According to a learned potential (on structures that it relaxed and DFT didn't), NiRh3SbO8 [R-3m] (ion: Cu, by: interstitial, directions: 1) has a ML-potential diffusion barrier for interstitial copper along the most favourable path of 1.98 eV.
According to a learned potential (on structures that it relaxed and DFT didn't), Al4Nb4Si4C11 [R-3m] (ion: Cu, by: interstitial, directions: 1) has a ML-potential diffusion barrier for interstitial copper along the most favourable path of 0.58 eV.
According to a learned potential (on structures that it relaxed and DFT didn't), Ga2TiO5 [Cmcm] (ion: Cu, by: interstitial, directions: 1) has a ML-potential diffusion barrier for interstitial copper along the most favourable path of 0.98 eV.
At the a learned potential (on structures that it relaxed and DFT didn't) level, Ni7Ga2O10 [P21/m] (ion: Cu, by: interstitial, directions: 1) shows a ML-potential diffusion barrier for interstitial copper along the most favourable path of 2.47 eV.
At the a learned potential (on structures that it relaxed and DFT didn't) level, Ba2BiScO6 [Fm-3m] (ion: Cu, by: interstitial, directions: 1) shows a ML-potential diffusion barrier for interstitial copper along the most favourable path of 0.90 eV.
According to a learned potential (on structures that it relaxed and DFT didn't), Ta4Ba5O15 [P6_3mc] (ion: Cu, by: interstitial, directions: 1) has a ML-potential diffusion barrier for interstitial copper along the most favourable path of 2.32 eV.
According to a learned potential (on structures that it relaxed and DFT didn't), Mg2Bi2Ca2O9 [P-3c1] (ion: Cu, by: interstitial, directions: 1) has a ML-potential diffusion barrier for interstitial copper along the most favourable path of 0.86 eV.
According to a learned potential (on structures that it relaxed and DFT didn't), Y2LiSbO6 [P2_1/c] (ion: Cu, by: interstitial, directions: 1) has a ML-potential diffusion barrier for interstitial copper along the most favourable path of 1.49 eV.